DFT results

Calculations on Hg2Zn3Te5 (I-4m2) with Stillinger-Weber (force field) (remark: without LO-TO splitting) yield a highest optical phonon frequency at Γ of 273 cm-1.
With PET-OMAD-S (machine-learned potential), we obtain for LiBaBi (P4/nmm) (remark: without LO-TO splitting) a highest optical phonon frequency at Γ of 314 cm-1.
Calculations on HfTiGe (P-62m) with PET-OMat-S (machine-learned potential) (remark: without LO-TO splitting) yield a highest optical phonon frequency at Γ of 316 cm-1.
With PET-OMat-S (machine-learned potential), we obtain for MoPtNi2 (I4/mmm) (remark: without LO-TO splitting) a highest optical phonon frequency at Γ of 224 cm-1.
With PBEsol, we obtain for VWSn (I4/mmm) (remark: without LO-TO splitting) a highest optical phonon frequency at Γ of 297 cm-1.
Calculations on PdNi3 (C2/m) with PET-OMat-S (machine-learned potential) (remark: without LO-TO splitting) yield a highest optical phonon frequency at Γ of 277 cm-1.
Calculations on Ca2TeCl2 (P-3m1) with PET-MAD-S 1.6 (machine-learned potential) (remark: without LO-TO splitting) yield a highest optical phonon frequency at Γ of 235 cm-1.
Calculations on Co2PdNi (P-6m2) with EAM (force field) (remark: without LO-TO splitting) yield a highest optical phonon frequency at Γ of 298 cm-1.